Computed values

Hf4N3Se2 (R-3m) / r²SCAN / bulk modulus: 163 GPa
HgTaO3 (I4122, tetragonal) / r²SCAN / shear modulus: 72 GPa / Young's modulus: 183 GPa
AgTa3O8 (P-1, triclinic) / GGA-PBEsol / volume: 14.0 Å³ per atom
GaO (Pbca, orthorhombic), temperature: 300, bands: hse06, carriers: electrons, doping: 19 / derived from HSE06 and from r²SCAN's bands fitted to HSE06's (with spin-orbit coupling) / calculated band gap with spin-orbit coupling: 3.11 eV